Calculated properties

formula & symmetry & system & expt. & theory & remark & result \\
\hline
HfSSe & - & neutral Hf vacancy (next to 4 S and 2 Se) in a sheet, 27-atom cell, from the pure elements & - & DFT-LDA & doubtful: it includes the strain energy of another functional's geometry & E$_{form}$ 6.72 eV \\
Ga$_{8}$Te$_{2}$Se$_{3}$S$_{3}$ & P3m1 & - & - & DFT-LDA & doubtful: it includes the strain energy of another functional's geometry & ΔH$_{f}$ -0.51 eV per atom \\
ZrSiC$_{2}$ & P6$_{3}$mc & (11$\bar{2}$0) slab, 6.6-Å-thick slab & - & MACE-MPA-0 (machine-learned potential) & - & surface energy σ 0.81 J m-2 \\
FeCo2Pt3 & P4/mmm & (110) surface, 7.5 Å film & - & GGA-PBEsol & - & calculated E$_{g}$ 0.00 eV \\
In$_{2}$TeSe & P4/mmm & (110) slab, 9.2-Å-thick slab & - & AM05 & - & calculated E$_{g}$ 0.00 eV \\
SnGe4SeTe4 & Cm & neutral Ge vacancy (site 4 of 4), 30-atom cell, from the pure elements & - & GGA-PBEsol & doubtful: it includes the strain energy of another functional's geometry & E$_{form}$ 1.03 eV \\
Bi$_{4}$Se$_{5}$Te & C2/m & - & - & PBE+D3(BJ) & - & ΔH$_{f}$ -0.34 eV per atom \\
barium strontium titanium oxide (BaSrTi$_{2}$O$_{6}$) & Cm & $\mathrm{P_{O}}$ center (site 3 of 4), 16.7% P-doped & Ba0.5Sr0.5TiO3 (alloy, Pm-3m): optical gap 3.96 eV (film) & GGA-PBE & doubtful: the moment doesn't fit the electron count, so bands are partly filled on this k-mesh & calculated widest gap in the density of states around E$_{F}$ 0.269 eV; calculated E$_{LUMO}$ − E$_{HOMO}$ 0.000 eV \\
Heusler LaCu$_{2}$In & - & - & - & r²SCAN & - & electronic density of states near the Fermi level (within about 0.4 eV) 0.394 states/eV per atom \\
α-quartz SiO$_{2}$ & P3$_{2}$21 & (0001) slab, 9.1-Å-thick slab & SiO2 (quartz, P3121): mean surface energy 0.78 J/m² (powder) & SevenNet-0 (machine-learned potential) & - & surface energy σ 2.21 J m-2 \\
NiAs-type NiBi & - & - & - & GGA-PBEsol & - & cell volume per atom 18.8 Å³/atom \\
gallium sulfide (GaS) & - & $\mathrm{Te_{S}}$ center in a sheet, 1 in every 18 substituted & - & SevenNet-l3i5 (machine-learned potential) & - & substitutional energy 0.75 eV \\
CsLiCrO4 & F-43m & (110) surface, 14.5 Å film & - & r²SCAN & doubtful & electron affinity (EA) 4.12 eV \\
strontium iron arsenide (SrFe$_{2}$As$_{2}$) & I4/mmm & (101) slab, 11.1-Å-thick slab & - & GGA-PBEsol & - & work function Φ 4.33 eV \\
1T'-MoTe$_{2}$ & - & - & - & vdW-DF-C09 & - & electronic density of states near the Fermi level (within about 0.4 eV) 0.378 states/eV per atom \\
GaAl$_{5}$As$_{2}$P$_{4}$ & Cm & - & - & PET-OMat-S (machine-learned potential) & - & cell volume per atom 17.3 Å³/atom \\